DFT results

SiSSe [P3m1], constrained to the GeSSe lattice by PET-OMat-S+D3(BJ) (machine-learned potential) → B$_0$ 32 GPa
Ni5Au3 [I4/mmm] by SevenNet-0 (machine-learned potential) → B$_0$ 188 GPa